DFT results

When Li substituting for Sc in zircon-type ScVO4 (I41/amd) (1 in 6) is calculated with GGA-PBEsol, the substitution energy E_sub is 9.00 eV.